According to LAK on r2SCAN+rVV10 geometries, 2H-MoSe₂:S (P63/mmc, [S] = 6.7×10²⁰ cm⁻³, 2.08% of Se sites) (layered bulk crystal, periodic neutral dopants, pristine r2SCAN+rVV10 cell, no SOC) (remark: not checked against measurements) has a free carriers per dopant in the host bands of 0.00.